According to HSE06 hybrid DFT, CsZnP [P-6m2] has a single-crystal elastic constant C13 of 7.83 GPa, a single-crystal elastic constant C33 of 59.65 GPa, a single-crystal elastic constant C44 of 14.54 GPa, an isotropic Poisson ratio (VRH) of 0.223, a v_L (polycrystal) of 3.931 km s⁻¹ and a speed of sound (shear waves, polycrystal) of 2.348 km s⁻¹. According to DFT (PBEsol), ordered Mg0.25Zn0.75Se0.25Te0.75 [No. 160] has a single-crystal elastic constant C13 of 29.25 GPa, a single-crystal elastic constant C33 of 85.55 GPa, a single-crystal elastic constant C44 of 17.19 GPa, an isotropic Poisson ratio (VRH) of 0.314, a v_L (polycrystal) of 3.877 km s⁻¹ and a speed of sound (shear waves, polycrystal) of 2.021 km s⁻¹. According to DFT (PBEsol), BaAl2Se4 [No. 97] has a single-crystal elastic constant C13 of 18.27 GPa, a single-crystal elastic constant C33 of 85.91 GPa, a single-crystal elastic constant C44 of 20.45 GPa, an isotropic Poisson ratio (VRH) of 0.253, a v_L (polycrystal) of 3.631 km s⁻¹ and a speed of sound (shear waves, polycrystal) of 2.087 km s⁻¹. At the DFT (PBEsol) level, Cs2CuAuI6 [No. 139] shows a single-crystal elastic constant C13 of 4.79 GPa, a single-crystal elastic constant C33 of 26.66 GPa, a single-crystal elastic constant C44 of 3.58 GPa, an isotropic Poisson ratio (VRH) of 0.299, a v_L (polycrystal) of 1.998 km s⁻¹ and a speed of sound (shear waves, polycrystal) of 1.069 km s⁻¹.